Calculations on the gas-phase electron-impact dissociative ionization OsBr4 + e⁻ → Br⁺ + OsBr3 + 2e⁻ with r2SCAN-D4//ωB97X-D3(BJ) (remark: not checked against measurements; a ground state's spin is unsure) yield a 0 K thermochemical limit for the reaction of 14.56 eV.
Calculations on the gas-phase dissociative electron attachment e⁻ + Hf(OEt)4 → Hf(OEt)3⁻ + OEt with r2SCAN-D4//ωB97X-D3(BJ) (remark: not checked against measurements; a structure keeps a stray imaginary mode) yield a 0 K thermochemical limit for the reaction of 4.60 eV.
With ωB97M-V//ωB97X-D3(BJ), we obtain for the gas-phase dissociative electron attachment e⁻ + TiCl2(OtBu) → TiCl(OtBu) + Cl⁻ (remark: not checked against measurements) a 0 K thermochemical limit for the reaction of 1.13 eV.
With ωB97M-V//ωB97X-D3(BJ), we obtain for the gas-phase dissociative electron attachment e⁻ + WOCl → WO⁻ + Cl (remark: not checked against measurements) a 0 K thermochemical limit for the reaction of 3.44 eV.
Calculations on the reaction P(SiH3)3(g) + e⁻ → P(SiH3)2⁻(g) + SiH3⁺(g) + e⁻ with PBE0-D3(BJ)//ωB97X-D3(BJ) (remark: not checked against measurements) yield a 0 K thermochemical limit for the reaction of 9.03 eV.
Calculations on the gas-phase ion-pair formation e⁻ + Ta(NtBu)F3 → Ta(NtBu)F2⁺ + F⁻ + e⁻ with ωB97M-V//ωB97X-D3(BJ) (remark: not checked against measurements) yield a 0 K thermochemical limit for the reaction of 11.03 eV.
With r2SCAN-D4//ωB97X-D3(BJ), we obtain for the gas-phase dissociative ionization e⁻ + HfCl3(OEt) → HfCl2(OEt) + Cl⁺ + 2 e⁻ (remark: not checked against measurements) a 0 K thermochemical limit for the reaction of 18.32 eV.
With B2GP-PLYP-D3(BJ)//ωB97X-D3(BJ), we obtain for the gas-phase dissociative electron attachment e⁻ + GeFBr2 → GeBr2⁻ + F (remark: not checked against measurements) a 0 K thermochemical limit for the reaction of 1.65 eV.